First-principles data

r2SCAN+D3(BJ) gives 1T'-TaTe2 (space group C2/m) a density of states within about 0.4 eV of the Fermi level of 0.366 states/eV per atom, a shear modulus (Hill average) of 27.23 GPa, a Young's modulus (Hill average) of 66.85 GPa and a Poisson's ratio (Hill average) of 0.228.

r2SCAN+D4 predicts that BiLa2Te (space group R-3m) has a formation energy of -1.60 eV per atom.

PBEsol gives a Mn substitutional on Mg in D019 YMg3 (1 in 18) a density of states within about 0.4 eV of the Fermi level of 0.798 states/eV per atom, a spin polarisation near the Fermi level of -4.69 %, a net spin moment of the cell of 3.372 μB and a largest spin moment on one atom of 3.897 μB.

SevenNet-l3i5 (machine-learned potential) gives Pt2LaMgCa (space group F222) a volume of 23.5 Å³ per atom.

r2SCAN predicts that a neutral Zn-on-Y antisite (14-fold site) in Zn2RhY3 (space group P4/mmm) (24-atom cell) has a density of states within about 0.4 eV of the Fermi level of 0.620 states/eV per atom.

r2SCAN gives a Ba substitutional on Sr (next to 10 Ag and 8 Zn) in Zn5Ag5Sr2 (space group Pmmm) (1 in 4) a density of states within about 0.4 eV of the Fermi level of 0.417 states/eV per atom.

PBEsol gives a neutral La vacancy (17-fold site) in La5Si3O (space group Fmmm) (36-atom cell) a density of states within about 0.4 eV of the Fermi level of 0.714 states/eV per atom.

PET-OMat-S+D3(BJ) (machine-learned potential) gives an As substitutional on N (site 2 of 2) in orthorhombic BeSiN2 (1 in 32) (remark: doubtful: the cell isn't fully relaxed) a substitution energy of 6.50 eV.

N12-SX gives the Zn3Cd2Se2Te3(010) surface (space group Cm) (4.3 Å film) an ionization energy of 5.84 eV.

Experimentally, ReI3 (phase not stated) has a formation enthalpy of -10 kJ/mol (single crystal, 298 K). r2SCAN+rVV10 gives ReI3 (space group P2_1/m) a formation energy of -0.38 eV per atom.

PBEsol predicts that Bi2Ca3NaH (space group Immm) has a volume of 26.0 Å³ per atom.

r2SCAN predicts that a Sn substitutional on Al (next to 1 C and 3 N) in Al8C3N4 (space group R-3m) (1 in 24) (remark: doubtful) has a substitution energy of 3.09 eV.

r2SCAN gives a neutral Mg vacancy (next to 3 S and 1 Se) in Zn3Mg2S4Se (space group Cm) (30-atom cell) a mean outward shift of the defect site's first shell of neighbours of -0.064 Å and a largest shift of a host atom of 0.145 Å.

r2SCAN gives a neutral Ta-on-Nb antisite in NbTa4CN4 (space group P3m1) (40-atom cell, from the pure elements) a formation energy of -0.03 eV.

PBEsol gives Al4RbK3As4O2 (space group P1) a calculated band gap of 1.86 eV.

rVV10 gives Hf2Zr2VSe10 (space group C2/m) a volume of 24.8 Å³ per atom.

GLLB-SC gives PbSnSi4Ge6 (space group C2) (remark: doubtful) an electron effective mass of 0.11 electron masses.

r2SCAN+D3(BJ) gives a two-dimensional structure of H2P2ZrO6 (space group P-3) (1 layer) an electron effective mass of 1.21 electron masses.

HSE06 gives a neutral Al vacancy (10-fold site) in Al8Cu3Ag2 (space group Cmmm) (26-atom cell, from the pure elements) (remark: doubtful: it includes the strain energy of another functional's geometry) a formation energy of 1.25 eV.

r2SCAN+D3(BJ) predicts that a two-dimensional structure of CdClI (space group P2_1/m) (3 layers) has a cleavage energy of 0.17 J/m².

vdW-DF2 predicts that a Cd substitutional on Pd (13-fold site) in SnPd8As2 (space group P-1) (1 in 24) has a density of states within about 0.4 eV of the Fermi level of 0.373 states/eV per atom.

PBEsol predicts that a neutral Rh vacancy in Rh2TaMg (space group I4/mmm) (32-atom cell) has a density of states within about 0.4 eV of the Fermi level of 0.436 states/eV per atom.

r2SCAN+D3(BJ) predicts that a Bi substitutional on Se (site 5 of 7) in Ta2Hf2Se7Te (space group Pm) (1 in 14) has a density of states within about 0.4 eV of the Fermi level of 0.421 states/eV per atom.

PBEsol predicts that a neutral Ag vacancy (site 3 of 3) in Ag5Y4Mg (space group P4/mmm) (40-atom cell) has a density of states within about 0.4 eV of the Fermi level of 0.782 states/eV per atom.

HSE12s gives the (100) surface of Pd4Au3Sn (space group I4/mmm) (6.3 Å film) a density of states within about 0.2 eV of the Fermi level of 0.267 states/eV per atom.

r2SCAN gives a neutral Al vacancy (site 4 of 4) in Al8Zr3Y (space group R3m) (36-atom cell, from the pure elements) a formation energy of 2.29 eV.

r2SCAN-L gives a Hf substitutional on vanadium in AlVNb6 (space group Pm-3) (1 in 4) a density of states within about 0.4 eV of the Fermi level of 1.082 states/eV per atom.

WC predicts that Ca2Pt7GaP3 (space group I-4m2) has a density of states within about 0.4 eV of the Fermi level of 0.346 states/eV per atom.

BEEF-vdW gives the MoBaF6(11-20) surface (space group R-3m) (11.2 Å film) (remark: doubtful) a work function of 5.44 eV.

PBEsol gives a neutral Sb-on-Cu antisite in CuEuSb (space group P6_3/mmc) (24-atom cell) a net spin moment of the cell of 55.91 μB and a largest spin moment on one atom of 6.834 μB.

PET-OMat-S (machine-learned potential) predicts that Sc4PtAu2Zn (space group R-3m) has a lowest optical phonon at the zone centre (negative if imaginary) of 28.29 cm⁻¹.

PBEsol gives H4MnO2Cl2 (space group C2/m) (remark: not the ground state) a calculated widest gap near the Fermi level of 1.498 eV and a calculated gap between filled and empty levels of 1.498 eV.